Calculated properties

| Crystal | System | Theory | Remark | Result |
|---|---|---|---|---|
| Si(100)-(2×1), with one F on each dimer atom | etch step F2(g) → F (on a further Si and a further Si) + F (on the site's own Si), with the surface's Si-Si parted (the first reaction of F2 near the Si-Ge back bond of (*Ge)2SiF2; once the site has reacted with 1 F2; Ge in place of three of the site's Si neighbours), 1.18 nm² cell | r2SCAN+rVV10 | the saddle may be that of another motion | zero-point correction to the activation barrier (from the adsorbed state) -0.01 eV; zero-point correction to the transition-state energy (relative to the separated reactants) 0.02 eV |
| F/SiO2(0001) (α-quartz, F coverage 9.7 nm⁻²) | etch step (*O)2SiF2 + CHF3(g) → (*O)SiF3 + *OCHF2 (CHF3 breaking the Si-O back bond), 1.44 nm² cell | r2SCAN+rVV10 | - | zero-point correction to the activation barrier (from the adsorbed state) -0.03 eV; zero-point correction to the transition-state energy (relative to the separated reactants) 0.00 eV; zero-point correction to the adsorption energy before reaction 0.02 eV; zero-point correction to the reaction energy (from the separated reactants to the product) 0.06 eV |